Computed values

Within HSE06 on r2SCAN geometries, an In atom (bonded to 7 O; 3.66 Å from the defect) at an O vacancy holding one H (charge +1; as H on metal; the missing O was bonded to 3 In and 1 Zn; nearest metals In at 1.9 Å, In at 2.2 Å, In at 2.3 Å, Ga at 3.5 Å and Zn at 3.5 Å) in amorphous In-Ga-Zn oxide (In:Ga:Zn = 2:1:1) (remark: such values missed their lab check, which had only other elements; a learned potential made the glass; includes a lasting rearrangement of the glass) is found to have a ¹¹⁵In nuclear quadrupole coupling constant (C_Q) of -107 MHz.
An In atom (bonded to 5 O; 3.82 Å from the defect) at interstitial H (charge -1; as H on metal; nearest metals Zn at 1.6 Å, Ga at 1.9 Å, Zn at 2.7 Å, Zn at 3.0 Å and Zn at 3.6 Å) in amorphous InGaZnO4 was studied in r2SCAN (remark: such values missed their lab check, which had only other elements; a learned potential made the glass; usually not the lowest form at this charge), where its ¹¹⁵In nuclear quadrupole coupling constant (C_Q) equals 194 MHz and its ηQ equals 0.24.